First-principles data

| Crystal | Symmetry | Case | Theory | Remark | Result | experimental value |
|---|---|---|---|---|---|---|
| K6Fe2O5 | Cm | - | r²SCAN | - | spin polarisation of a current along its best direction 0.0 %; largest altermagnetic splitting 0.00 eV; mean altermagnetic splitting 0.000 eV | - |
| MnScTaO5 | Cmc21 | - | GGA-PBE | - | largest atomic moment 3.95 μB; magnetisation 0.00 T; lead of parallel spins over the best other order -23 meV per magnetic atom | - |
| ThMn2CuGe | I4mm | - | r²SCAN | - | density 8.55 g/cm³; cohesive energy 4.41 eV/atom; states at Fermi level 0.401 per eV per atom | - |
| Cs2YbZnF6 | Fm-3m | - | r2SCAN+rVV10 | - | volume 16.7 Å³/atom | - |
| GdZrTl | P6_3/mmc | - | GGA-PBE | - | energy of formation -0.11 eV/atom | - |
| LiCl | P63/mmc | - | GGA-PBE | - | net moment 0.00 μB/atom | - |
| MgBeF4 | Cmcm | - | r²SCAN | - | net moment 0.00 μB/atom | - |
| La4Ni3O10 | Cmce | - | r²SCAN | the magnetic order is undecided | net moment 0.24 μB/atom | - |
| Li2MgAl2Te5 | C222 | no spin | r²SCAN | - | volume 30.8 Å³/atom | - |
| LiSbBr6 | R-3 | - | HSEsol | - | volume 28.4 Å³/atom | - |
| Lu2(CN2)3 | R32 | - | GGA-PBE | - | energy of formation -0.72 eV/atom | - |
| Y(OH)2Cl | P2_1/m | - | HSE | - | theoretical band gap 6.20 eV | - |
| orthorhombic NiSi | Pnma | - | r²SCAN | - | density 6.06 g/cm³; cohesive energy 5.14 eV/atom; states at Fermi level 0.249 per eV per atom | density 5.86 g/cm³ (B31 (MnP type)) |
| CsMnFe2F9 | Cmmm | - | r²SCAN | - | largest atomic moment 3.93 μB; magnetisation 0.30 T; size of the spin polarisation at Fermi level 100 %; lead of parallel spins over the best other order -64 meV per magnetic atom | - |
| BaHf2O5 | I4/mcm | - | r²SCAN | - | electronic permittivity by r2SCAN 4.27 | - |
| ScMn2Fe4Ga4Ge2 | Immm | - | r²SCAN | - | energy of formation -0.28 eV/atom | - |
| KAu4In4 | I4/m | - | r²SCAN | - | theoretical band gap 0.00 eV | - |
| LuBiTe3 | P3m1 | - | r2SCAN+D4 | - | density 7.38 g/cm³; energy above competing phases 28 meV/atom | - |
| Lu4Hf3O12 | R3 | - | r²SCAN | - | theoretical band gap 4.82 eV | - |
| Cs2TeF6 | Fm-3m | - | GGA-PBE | - | net moment 0.00 μB/atom | - |
| FeAlO3 | R3c | - | r2SCAN+U | - | largest altermagnetic splitting 0.26 eV; mean altermagnetic splitting 0.035 eV; lead of the best altermagnetic order over the best other 46.3 meV per magnetic atom | - |
| BaSrRe2O6 | P4/mmm | - | r²SCAN | - | energy of formation -2.31 eV/atom | - |
| ZrCl2 | Pnma | - | r2SCAN+rVV10 | - | net moment 0.00 μB/atom | - |
| RbKSn2I6 | R3 | - | r2SCAN+rVV10 | - | energy of formation -0.98 eV/atom | - |
| Fe3Ir | R-3m | - | r²SCAN | - | largest atomic moment 3.01 μB; magnetisation 2.16 T; size of the spin polarisation at Fermi level 20 %; lead of parallel spins over the best other order 140.2 meV per magnetic atom | - |
| NaSiH3 | R3m | - | GGA-PBE | - | net moment 0.00 μB/atom | - |
| CeCo3Ni2 | P6/mmm | - | r²SCAN | - | energy of formation -0.14 eV/atom | - |
| TiVB8 | Pmmm | - | the learned potential PET-OMATPES, at its own relaxed structure and not DFT's | - | volume in a learned potential, at its own relaxed structure 8.20 Å³ per atom; formation energy in a learned potential, at its own relaxed structures -0.276 eV per atom; energy above rivals in a learned potential, at its own relaxed structures 291 meV per atom | - |
| PbSnS3 | P21/m | - | r²SCAN | - | energy of formation -0.47 eV/atom | - |
| CoF3 | C222_1 | - | r2SCANh | - | theoretical band gap 3.04 eV | - |
| CeMg2Si2-type BaPd2As2 | - | - | r²SCAN | - | volume 22.3 Å³/atom | - |
| CsMnI3 | P6_3/mmc | - | r2SCAN+rVV10 | - | density 4.83 g/cm³; energy above competing phases -18 meV/atom; cohesive energy 2.96 eV/atom | - |